DFT results

With r²SCAN on HSE06 geometries, we obtain for interstitial Ta in zinc-blende GaAs (F-43m) (charge +1, spin 1, about C3v symmetry, nucleus: As with 4 Ga at 2.38 to 2.46 Å, 5.08 Å from the atom with the most spin, mean of 3 alike) a ⁷⁵As nuclear quadrupole coupling constant of 41.6 MHz and a spin-up minus spin-down electron count in the atom's Voronoi cell of 0.008 electrons.